DFT results

Crystal; Symmetry; Case; Theory; Remark; Result; expt.
ScPd14Ag; P4/mmm; neutral Sc-on-Pd antisite (site 3 of 5), 32-atom cell, from the pure elements; BEEF-vdW; doubtful: it includes the strain energy of another functional's geometry; formation energy E_f -3.17 eV; -
orthorhombic Ti2Ru; Cmcm; neutral V_{Ru}, simulation box of 36 atoms; DFT-HSE06; -; N(E) within ~0.4 eV of EF 0.576 states/eV per atom; -
rhombohedral Cu3Si2; R-3m; neutral V_{Si}, 35-atom supercell, Si-rich conditions; DFT-r2SCAN; -; formation energy E_f -0.05 eV; -
cubic strontium metasilicate; Pm-3m; H_{O}, site fraction 1/24; DFT-PBEsol; -; energy of substitution 5.65 eV; -
orthorhombic Pd4Pt2Ge3; Amm2; -; DFT (LDA); -; mean atomic volume 14.7 Å^3/atom; -
rhombohedral Mg2Ni3B; R-3m; Al_{Ni}, site fraction 1/12; DFT-HSE06; -; N(E) within ~0.4 eV of EF 0.261 states/eV per atom; -
trigonal CaPb2Te3; P-3m1; neutral He_{i}, 24-atom simulation cell, with respect to the elemental phases; optPBE-vdW; -; formation energy E_f 0.74 eV; -
BaRh2In; -; film, in (10-10) orientation,, ≈12-Å-thick layer, indices in the ordered crystal's lattice basis; HSE12; -; calculated band gap Eg 0.00 eV; -
scheelite-type BaMoO4; I41/a; -; TASK; -; "calculated widest band gap in the vicinity of the Fermi level 4.946 eV; calculated energy gap between occupied and unoccupied states 4.946 eV"; optical gap 4.3 eV (scheelite, powder, solid-state synthesis at 900 C, crystallite size 154 nm, UV-Vis absorption)
Ag2TeI6; P-31m; sheet, 4 layers; MGGAC; -; calculated band gap Eg 1.87 eV; -
trigonal LaNiO6I (11-20) surface; P312; 5.2-Å-thick slab; DFT-HSE06; -; E_surf 1.27 J m-2; -
triclinic ordered GaTe0.25Se0.625S0.125; P1; Bi_{Te} (site 2 of 2), site fraction 1/4; r²SCAN+D3(BJ); doubtful: the moment doesn't fit the electron count, so bands are partly filled on this k-mesh; "total spin moment per cell 0.556 Bohr magnetons; maximum atom-resolved spin moment 0.142 Bohr magnetons"; -
rhombohedral Ag3Cu4; R3; neutral V_{Ag}, 28-atom supercell, Ag-rich conditions; DFT-r2SCAN; -; formation energy E_f 0.80 eV; -
monoclinic ordered Hg0.5Zn0.5S0.5Te0.5; P2; Sb_{Te} (next to 1 Hg and 3 Zn), site fraction 1/6; DFT (LDA); doubtful: it includes the strain energy of another functional's geometry; energy of substitution 1.16 eV; -
monoclinic Ga8BiSe7; C2/m; near configuration; r²SCAN+D3(BJ); doubtful; E_int of the pair (< 0 for attraction) -0.536 eV; -
LiLa2RuO6; C2/m; Co substituting for Ru, 1 in 4; optB88-vdW; not the ground state; "total spin moment per cell 9.007 Bohr magnetons; maximum atom-resolved spin moment 1.562 Bohr magnetons"; -
orthorhombic Ti2Zn3Al3; Pmmm; neutral V_{Al} (site 2 of 3), 32-atom simulation cell, with respect to the elemental phases; MACE-MPA-0 (machine-learned potential); -; formation energy E_f 1.95 eV; -
Ni6CuAl5; C2/m; Ga substituting for Ni (next to 7 Al, 1 Cu and 6 Ni), 1 in 12; DFT-PBEsol; doubtful; energy of substitution 1.19 eV; -
YZnNiGe2; I-4m2; Hf substituting for Y, 1 in 5; BEEF-vdW; doubtful: it includes the strain energy of another functional's geometry; energy of substitution 1.76 eV; -
tetragonal Mg3AgCu2; P4/mmm; -; DFT (LDA); -; N(E) within ~0.4 eV of EF 0.285 states/eV per atom; -
rhombohedral ScZn3GaO6; R3m; neutral V_{Zn} (site 3 of 3), simulation box of 33 atoms; DFT (LDA); -; "total spin moment per cell 1.932 Bohr magnetons; maximum atom-resolved spin moment 0.427 Bohr magnetons"; -
monoclinic FeNi4Al (100) surface; C2/m; 7.6-Å-thick slab; MACE-MPA-0 (machine-learned potential); -; E_surf 2.53 J m-2; -
tetragonal HfPdNi (110) surface; I4mm; 4.6-Å-thick slab; mBEEF; doubtful: it includes the strain energy of another functional's geometry; E_surf 1.47 J m-2; -
monoclinic Mg2AsPO7; Cm; neutral V_{O} (site 5 of 5), 55-atom simulation cell, with respect to the elemental phases; MACE-MPA-0 (machine-learned potential); -; formation energy E_f 2.37 eV; -
monoclinic Au5Ag5Sn2; C2/m; -; r²SCAN+SOC; -; N(E) within ~0.4 eV of EF 0.276 states/eV per atom; -
monoclinic Hg6SSe5; Cm; neutral V_{Hg} (site 2 of 6), 24-atom simulation cell, with respect to the elemental phases; PET-MAD-S 1.6 (machine-learned potential); -; formation energy E_f 1.92 eV; -
rhombohedral Y3MoO6; R-3; -; PBEsol+DMFT; -; "largest screened d-shell local moment in the paramagnetic phase 2.772 Bohr magnetons; maximum equal-time d-shell moment 2.939 Bohr magnetons"; -
filled skutterudite Co4SnSb12; -; neutral Sb_{Co}, 34-atom simulation cell, with respect to the elemental phases; DFT-r2SCAN; doubtful; formation energy E_f 2.97 eV; -
cubic LiZrRhSn; F-43m; neutral V_{Rh}, simulation box of 32 atoms; DFT-r2SCAN; -; "total spin moment per cell 1 Bohr magnetons; maximum atom-resolved spin moment 0.070 Bohr magnetons"; -
rhombohedral Pt3Cu5; R-3m; neutral V_{Pt}, 32-atom supercell, Cu-rich conditions; DFT-HSE06; doubtful: it includes the strain energy of another functional's geometry; formation energy E_f 1.50 eV; -
hexagonal W2MoS4Se2; P-6m2; Bi_{Mo}, site fraction 1/4; optB86b-vdW; doubtful: it includes the strain energy of another functional's geometry; energy of substitution 5.92 eV; -
monoclinic Mg2B; C2/m; C_{B}, site fraction 1/18; DFT-r2SCAN; -; "lattice parameter a 5.416 Å; lattice constant b 3.129 Å; lattice constant c 11.20 Å; mean dopant–neighbour distance over the 3 closest atoms 1.742 Å; relative change in mean atomic volume -0.954 %"; -